We ran r2SCAN meta-GGA on the (010) surface plane of SmMgCo (Cmcm, No. 63) and found that its E_surf is 0.82 J m⁻².
When the (10-14) surface of Y2C electride (R-3m) is calculated with r²SCAN+rVV10, the E_surf is 1.09 J m⁻².
When the (001) surface plane of Co2Mn3O8 (Pmn21, No. 31) is calculated with r2SCAN meta-GGA (remark: may be polar), the E_surf is 0.87 J m⁻².
We ran r2SCAN meta-GGA on the (102) surface plane of MnFe (Pmma, No. 51) and found that its E_surf is 1.98 J m⁻².
When the (110) surface of Pd5B2 (C2/c) is calculated with RPBE, the E_surf is 1.27 J m⁻².
When the (001) surface plane of alpha-yttrium fluorosulfide is calculated with r2SCAN meta-GGA, the E_surf is 0.52 J m⁻².
We ran r2SCAN meta-GGA on the (114) surface plane of BaMg8Hg15Cd8S32 (I-4, No. 82) and found that its E_surf is 0.34 J m⁻².
We ran r2SCAN meta-GGA on the (121) surface plane of Ca2Rh3Al5 (Ibam, No. 72) and found that its E_surf is 1.29 J m⁻².
When the (10-10) surface of Ta2Be3Al (P63/mmc) is calculated with r2SCAN meta-GGA, the E_surf is 2.79 J m⁻².
We ran r2SCAN meta-GGA on the (11-20) surface plane of Mg2OsCu3 (R-3m, No. 166) and found that its E_surf is 1.68 J m⁻².
When the (100) surface of Ag4Ta7SbF48 (P1) is calculated with r²SCAN+D4, the E_surf is 0.10 J m⁻².
When the (11-1) surface plane of SbPO2F6 (P-1, No. 2) is calculated with r²SCAN+rVV10, the E_surf is 0.17 J m⁻².
We ran r2SCAN meta-GGA on the (11-21) surface plane of Mn2Ga2Si (P-3m1, No. 164) and found that its E_surf is 1.28 J m⁻².
We ran r²SCAN+rVV10 on the (112) surface plane of ZnIrB4C16N16 (C2/m, No. 12) and found that its E_surf is 0.25 J m⁻².
When the (11-1) surface plane of ScNi3Zn9 (C2/m, No. 12) (spin-unpolarized) is calculated with r2SCAN meta-GGA, the E_surf is 1.46 J m⁻².
We ran r2SCAN meta-GGA on the (110) surface plane of chalcopyrite CuBSe2 and found that its E_surf is 0.28 J m⁻².
We ran r2SCAN meta-GGA on the (21-2) surface plane of LaPt2Ge2 (P21/c, No. 14) and found that its E_surf is 1.16 J m⁻².
When the (100) surface plane of Hf4BN3 (Pm-3m, No. 221) is calculated with r2SCAN meta-GGA, the E_surf is 1.68 J m⁻².
We ran r2SCAN meta-GGA on the (010) surface plane of Y4Ga2O (P21/m, No. 11) and found that its E_surf is 1.15 J m⁻².
We ran r²SCAN+rVV10 on the (101) surface plane of RuSb (Pnma, No. 62) and found that its E_surf is 1.61 J m⁻².
When the (11-1) surface plane of RbCuTe3 (P-1, No. 2) is calculated with r²SCAN+rVV10 (remark: perhaps lowered by a distortion), the E_surf is 0.29 J m⁻².
We ran r2SCAN meta-GGA on the (103) surface plane of HfVW (Imma, No. 74) and found that its E_surf is 2.68 J m⁻².
We ran r²SCAN+rVV10 on the (13-1) surface plane of TlCu2Te3 (Cc, No. 9) and found that its E_surf is 0.49 J m⁻².
When the (101) surface of LiCuInGaTe4 (I-4) is calculated with r²SCAN+rVV10, the E_surf is 0.49 J m⁻².